Calculated properties

(101) surface of α-cristobalite SiO2 with 4.9 fluorine atoms per square nanometer, etch step (*O)3SiF + CF2(g) → (*O)2SiF-CF2-*O (CF2 inserting into the Si-O back bond), 1.63 nm² cell
functional: HSE06-D3(BJ)//r²SCAN+rVV10
remark: r2SCAN+rVV10 missed its lab check on barriers
Ea (from the adsorbed state): 0.59 eV
transition state energy ETS referenced to the free reactants: 0.40 eV
Ea,rev: 1.08 eV
Ea,overall (largest value of later-state energy minus earlier-state energy): 0.59 eV

a-Si3N4 surface bearing 4.3 NH2 groups and 4.3 NH groups per nm², reaction N-H* + PCl3 → N-PCl2* + HCl, 1.16 nm² cell, gas at 10 Pa
functional: transition-state theory on optB88-vdW//r²SCAN+rVV10
remark: not checked against measurements; its edge-sharing tetrahedra may be unusually reactive; one patch of a glass that a learned potential made; the adsorbed by-product has given its proton to another atom; the slab has a lower form
Arrhenius desorption energy E_des of the gaseous product, T = 250 °C: 1.14 eV
log10 of the first-order rate constant for desorption of the gaseous product in s⁻¹ at 250 °C: 5.2

Nb-doped β-Ga2O3 (C2/m, 2.5% of Ga sites substituted, 9.5×10²⁰ cm⁻³), periodic array of neutral dopants, site beside 6 O, at the undoped r2SCAN lattice, site symmetry m, no spin-orbit coupling
functional: LAK on r²SCAN geometries
remark: not checked against measurements; dopant states pin the Fermi level, so the carrier count is an estimate
mean energy of the third-lowest majority-spin Nb d level in the conduction band (above the valence band edge): 4.54 eV
bottom of the third-lowest majority-spin Nb d level in the conduction band (above the valence band edge): 4.53 eV
top of the third-lowest majority-spin Nb d level in the conduction band (above the valence band edge): 4.55 eV
filling of the third-lowest majority-spin Nb d level in the conduction band: 0.0 %
share on Nb of the third-lowest majority-spin Nb d level in the conduction band: 80 %

amorphous InGaZnO4 with a low mass density of 5.24 g cm⁻³, O atom (bonded to 2 In and 2 Zn; 3.82 Å from the defect) at an O vacancy (charge 0; the missing O was bonded to 1 In, 1 Ga and 1 Zn; nearest metals Ga at 1.5 Å, In at 1.9 Å, Zn at 3.0 Å, Zn at 3.4 Å and Zn at 3.7 Å)
functional: LAK on r²SCAN geometries
remark: such values missed their lab check; a learned potential made the glass
C_Q (e²qQ/h) of ¹⁷O: 3.27 MHz

4H-silicon carbide (space group P6_3mc), H at the C position (H_{C}), 4H polytype, quasi-cubic (k) C site, charge +1, H relaxed off the site, no free-carrier scattering, 1e20 defects/cm³
functional: HSE06 (partly with r²SCAN force constants) + T-matrix and Boltzmann transport
remark: the same calculation in r2SCAN missed its lab check on dopants that give free carriers; the defect's scattering is probably a little low; from a small supercell, whose images affect the defect strongly; rough, as an atom is too loosely held to be harmonic
mean inverse phonon lifetime at 2 THz from defect-induced force-constant changes alone: 10 ns⁻¹
mean inverse phonon lifetime at 3 THz from defect-induced force-constant changes alone: 380 ns⁻¹
mean inverse phonon lifetime at 4 THz from defect-induced force-constant changes alone: 130 ns⁻¹
mean inverse phonon lifetime at 6 THz from defect-induced force-constant changes alone: 230 ns⁻¹
mean inverse phonon lifetime at 8 THz from defect-induced force-constant changes alone: 160 ns⁻¹
mean inverse phonon lifetime at 12 THz from defect-induced force-constant changes alone: 110 ns⁻¹

scandium trialuminide (space group Pm-3m), Pd at the Al position (Pd_{Al})
functional: RPBE + defect scattering theory
remark: not checked against measurements
dilute-limit defect resistivity per at.%: 10.7 μΩ cm per at.%

fluorinated monoclinic ZrO2(-111), with 18.0 F per nm², reaction Zr(NMe2)2* + F* + Ga(NMe2)3(g) → Zr(NMe2)3* + GaF(NMe2)2(g) at a top Zr atom (originally bonded to already come out onto the surface, 6.4 Å from its site, and has 6 F), in a rebuilt form of the surface, 1.33 nm² cell
functional: HSE06-D3(BJ)//r²SCAN+rVV10
remark: not checked against measurements; includes a rearrangement of the surface; the surface has many rebuilt forms, and lower ones may exist; the surface is metastable, as it has a lower form
ΔE_rxn for the ligand-uptake step: 0.63 eV

(-111)-oriented monoclinic HfO2 after surface hydroxylation (2.3 × 10¹⁴ terminal and 2.3 × 10¹⁴ bridging OH groups/cm²), Cl atom (in C10H10ClHf; bonded to Hf, and to Hf of the surface) of the adsorbed product of the step O-H* + HfCp2Cl2 → O-Hf(C5H5)2Cl* + HCl, coverage 0.76 per nm²
functional: HSE06 ΔSCF on r²SCAN+rVV10 geometries
remark: not checked against measurements; the product may have lower forms
core-level Cl 2p3/2 binding-energy shift (relative to Cl bonded to Hf in gaseous HfCp2Cl2): -0.04 eV

acac* → CH3C(O)CC(CH3)O* + H* step on the Al/Ni-terminated (110) facet of NiAl, acac: acetylacetonate
functional: optB88-vdW//rev-vdW-DF2
remark: the same calculation in rev-vdW-DF2 missed its lab check
reaction barrier measured from the adsorbed reactant: 0.75 eV

c-silicon, Sb–Te complex (Sb_{Si}–Te_{Si}), charge +1, atom: Sb with 3 Si at 2.55 Å and 1 Te at 3.27 Å, part of the defect
functional: PBEsol ΔSCF on r²SCAN geometries
remark: such values missed their lab check, which had only other elements; one k-point can split like atoms by about 0.3 eV
Sb 3d binding energy minus that of antimony substituting for silicon in charge state +1: -0.80 eV

[Bi(OH)4]⁻ anion in water, seesaw, singlet
functional: B3LYP-D4/C-PCM with no outer waters
O–H bond length for the most positively charged H: 0.971 Å
zero-point energy (ZPE): 126.7 kJ/mol
number of atoms directly bonded to the bismuth atom: 4

SiBrCH3 adsorbed on Si-terminated t-MoSi2(112)
functional: r²SCAN+rVV10//rev-vdW-DF2
remark: the same calculation in rev-vdW-DF2 missed its lab check
formation energy with CH4(g), SiH4(g), HBr(g) and H2(g) as reference species: -1.48 eV

InAl7N8 (space group Cm), interstitial Mo, an ordered alloy
functional: r²SCAN
remark: this charge state isn't settled
r_min(Mo–N), charge state q = +4: 1.79 Å

dissociation of adsorbed CFO into adsorbed CF and O on Mo(110)
functional: rev-vdW-DF2
remark: this method missed its lab check
reaction barrier measured from the adsorbed reactant: 0.33 eV

non-crystalline In–Ga–Zn oxide with [In]:[Ga]:[Zn] = 2:2:1, O atom (bonded to 2 In and 1 Ga; 3.63 Å from the defect) at interstitial H (charge +1; as a hydroxyl; nearest metals Ga at 2.3 Å, Zn at 2.5 Å, Zn at 2.9 Å, In at 3.0 Å and In at 3.1 Å)
functional: LAK on r²SCAN geometries
remark: such values missed their lab check; a learned potential made the glass
C_Q (e²qQ/h) of ¹⁷O: 4.81 MHz

BH2N(C(CH3)(NCH(CH3)2))(CH(CH3)2)* → iPr-amd* + BH2* on Cu(111), iPr-amd: N,N'-diisopropylacetamidinate
functional: optB88-vdW//rev-vdW-DF2
remark: not checked against measurements
ΔrE for separately adsorbed species: 1.09 eV

bare monoclinic ZrO2(-111), ordered monolayer of the phosphonic acid C8H19O3P (R-PO(OH)2 → RPO3H* + H*, R = octyl, H* on a surface anion), 4.51 molecules per nm², 2 per cell
functional: optB88-vdW on rev-vdW-DF2 geometries
remark: not checked against measurements; a proton has passed between the heads, so the equation gives their average form
energy of reaction per attached molecule starting from the unfunctionalised substrate and the gas (negative if downhill): -3.44 eV

clean W(110) surface, FC6H4NH2 adsorbed, 1.13 nm² cell
functional: rev-vdW-DF2//r²SCAN+rVV10
remark: this method missed its lab check on desorption
molecular adsorption energy, E(surface + molecule) − E(surface) − E(molecule): -3.06 eV

the reaction Ru(OH)* + H* → Ru* + H2O* on Ru/Si-terminated CsCl-type RuSi(110)
functional: r²SCAN+rVV10//rev-vdW-DF2
remark: this method puts whole depositions too far uphill
ΔrE for separately adsorbed species: 0.40 eV

dissociation of cyclo[CH(SiH)CHCHCHCH]* into cyclo[CH(Si)CHCHCHCH]* and H* on the Si-terminated (011) surface of MnP-type RhSi (axes b < a < c)
functional: optB88-vdW//rev-vdW-DF2
remark: the same calculation in rev-vdW-DF2 missed its lab check
reaction barrier measured from the adsorbed reactant: 0.48 eV

reaction Ir(EtCp)(cod)* + O* → Ir(cod)* + cyclo[C(CH2CH3)(O)CHCHCHCH]* on Ir(111) precovered with 5.0 O per nm², 1.61 nm² cell, cod: 1,5-cyclooctadiene
functional: harmonic transition-state theory on optB88-vdW//rev-vdW-DF2
remark: the same calculation in rev-vdW-DF2 missed its lab check on clean surfaces' barriers; only an estimate, as no saddle converged; may be too fast, as any rise to the separated fragments isn't counted; DFT didn't follow the whole path
log10 of the forward rate constant in s⁻¹ at 200 °C, per site at unit coverages: -6.9
log10 of the forward rate constant in s⁻¹ at 300 °C, per site at unit coverages: -3.4
log10 of the forward rate constant in s⁻¹ at 400 °C, per site at unit coverages: -0.9

SiH3CH3* → SiH2CH3* + H* step on the Ni-terminated δ-Ni2Si(100) slab (axes b < a < c)
functional: rev-vdW-DF2
remark: it probably has a faster way to split
breaking Si-H bond distance at the TS: 2.19 Å
imaginary frequency of the transition state (magnitude, rigid slab): 482 cm^-1
net QTAIM charge on the adsorbate in the transition state: 0.08 e
ZPE(TS) − ZPE(reactant state): -0.05 eV

HfSi(210) surface reaction CH2CHC* → CHCHC* + H* (Si-terminated slab, cell edges b < c < a)
functional: harmonic transition-state theory on r²SCAN+rVV10//rev-vdW-DF2
remark: the same calculation in rev-vdW-DF2 missed its lab check on barriers
log₁₀ of the forward rate constant kf (s⁻¹) at 200 °C: 2.6
log₁₀ of the forward rate constant kf (s⁻¹) at 300 °C: 4.4
log₁₀ of the forward rate constant kf (s⁻¹) at 400 °C: 5.6
300 °C reverse rate constant per site at unit coverages, log10(k/s⁻¹): 5.1

beta-gallium(III) oxide (space group C2/m), Zn at the Ga position (Zn_{Ga}), charge 0, spin 1/2, on the Ga site with 4 O at a mean 1.84 Å, about Cs symmetry, nucleus: Ga with 6 O at 1.93 to 2.14 Å, 4.7 Å from the atom with the most spin, mean of 2 alike
functional: HSE06
⁶⁹Ga quadrupolar coupling constant CQ: 13.0 MHz
EFG asymmetry parameter η: 0.11
net unpaired spin inside the atomic Voronoi polyhedron: 0.000 electrons